With PBE, we obtain for LuAsSe₂Te₂ in No. 187 (lattice fixed to that of ScAsSe₂Te₂) a calculated bandgap energy of 0.00 eV.
With PBEsol, we obtain for tritin tetranitride (Sn₃N₄) in No. 159 (under uniaxial strain of +1.2% in the [11̄00] direction) a cell parameter a of 9.177 Å, a c lattice constant of 6.568 Å, a crystallographic density Dx of 5.762 g/cm3, an average distance from each atom to its closest neighbor of 2.032 Å, a shortest Sn–X distance (X in the first shell) of 2.026 Å and a distance from Sn to its farthest first-shell neighbor of 2.065 Å. Experimentally, unstrained Sn3N4 (γ, spinel, Fd-3m) has a density of 7.42 g/cm³.
Calculations on HfSn5N8 in I-4 with LAK yield a hole effective mass mh* harmonically averaged over directions of 0.699 mₑ.
Calculations on ordered Ge₀.₇₅Si₀.₂₅ in No. 187 with PET-OMAD-S (machine-learned potential) yield a lowest optical phonon frequency at Γ (imaginary shown as negative) of 50.94 1/cm.
With PBEsol, we obtain for hafnium germanate (HfGeO₄) in No. 166 a me* of 0.37 mₑ.
Calculations on Pb₃Zr₂TiO₉ in No. 38 (-3% equibiaxial strain in (100)) with PBE (remark: doubtful) yield a me* of 0.35 mₑ.
With LDA, we obtain for CsLaTi₂Se₆ in No. 187 a calculated bandgap energy of 0.00 eV.
Calculations on Ag₂CoSnS₄ in No. 42 with PBEsol yield a crystallographic density Dx of 5.053 g/cm3, an average distance from each atom to its closest neighbor of 2.308 Å, a cell parameter a of 7.682 Å, a b-axis length of 7.696 Å, a c lattice constant of 11.60 Å and an average Ag-site bond length (4 nearest neighbors) of 2.484 Å.
Calculations on LiAuClI in Pmm2 with PBEsol+D3 yield a calculated minimum vertical band gap of 1.182 eV.
With revPBE, we obtain for Mn₂NiS₂Se in No. 156 (remark: doubtful: it includes the strain energy of another functional's geometry) a ΔEf of -0.41 eV atom⁻¹.
With PBEsol, we obtain for AgPbAs in P42/mmc (at 1.5 GPa) (remark: without LO-TO splitting) a highest-frequency Γ mode without LO–TO splitting of 288 1/cm.
With PW91, we obtain for HfTi3O8 in Cm (-1% biaxial strain in the (100) plane) a V/N of 12.7 Å^3/atom.
Calculations on PbSnZr2O6 in P4/mmm with LDA yield a calculated bandgap energy of 1.97 eV.
Calculations on ordered Hf₀.₂₅Zr₀.₇₅S₂ in No. 1 (-2.4% strain along [100], no Poisson relaxation) with PBE yield a hole effective mass mh* harmonically averaged over directions of 0.435 mₑ, an energy relative to the unstrained structure of 4.471 meV per atom and a stress along the uniaxial loading direction (positive for tension) of -2.662 GPa.
Calculations on BaPbS₂ in No. 166 with PBEsol yield a V/N of 28.7 Å^3/atom.
With revPBE, we obtain for a freestanding sheet of tungsten(IV) telluride (WTe₂) a mean density of states in a window of roughly ±0.2 eV centred on EF of 0.150 states/eV per atom.
With LDA, we obtain for LuYAl₂O₆ in No. 44 (remark: doubtful: it includes the strain energy of another functional's geometry) a ΔEf of -3.74 eV atom⁻¹.
Calculations on Mg₂ZrGeO₆ in No. 146 with rigid-ion Morse (force field) yield a V/N of 10.9 Å^3/atom.
Calculations on ordered Hf₀.₈Zr₀.₂N in No. 139 (-2% equibiaxial strain in (001)) with LAK yield a calculated bandgap energy of 0.00 eV.
Calculations on ZrVSi₂ in No. 47 with r2SCAN yield a ΔEf of -0.33 eV atom⁻¹.
Calculations on Hf6Co8Pd7Ga8 in R3m with PBE yield a magnetic moment per atom of 0.21 μB/atom.
With LDA, we obtain for Ir₁₁Ni in No. 187 (under uniaxial strain of +2.4% in the [11̄00] direction) a mean density of states in a window of roughly ±0.4 eV centred on EF of 1.339 states/eV per atom.
With HSE06@PBE, we obtain for NaAg3I4 in P-43m (+1.5% biaxial strain in the (001) plane) a calculated bandgap energy of 2.85 eV.
With PBEsol, we obtain for Na₃Cl₂Br in No. 139 a static k value of 6.4.